Simulation summary

* ZnRhHf₄ (P4/mmm, no. 123), Nb-for-Hf substitution (13-fold site), 1 out of 16: rev-vdW-DF2 density of states within about 0.4 eV of the Fermi level 0.639 states/eV per atom
* orthorhombic iron tetraboride, Ni-for-Fe substitution, 1 out of 8: DFT-r2SCAN lattice constant a 4.547 Å, lattice constant b 5.252 Å, lattice constant c 2.986 Å, mean distance from the doped site to its 12 nearest neighbours 2.158 Å, change in volume per atom 0.418 %
* Nb2W3Mo4 (P-3m1), (11-20) surface, 4.5 Å film: HSEsol computed band gap 0.00 eV
* HgCdMgS₃ (0 1 0) surface (Imm2, no. 44), slab thickness = 8.2 Å: DFT-PBEsol computed smallest direct gap 1.536 eV
* BiInAu₂Ba (I4̄m2, no. 119): PET-OMat-S (machine-learned potential) lowest optical phonon at the zone centre (negative if imaginary) 31.43 cm⁻¹
* Ce2O2S (P-3m1): vdW-DF2 magnetic moment 0.40 μB per atom
* AlMg₂Ca₃ (P2/m, no. 10), neutral Mg-on-Al antisite defect, relative to the pure elements, supercell of 48 atoms: rev-vdW-DF2 (remark: doubtful: it includes the strain energy of another functional's geometry) formation energy 0.24 eV
* V4N2PAs (P-6m2), O substituting for N, 1 in 8: DFT-HSE06 density of states within about 0.4 eV of the Fermi level 0.498 states/eV per atom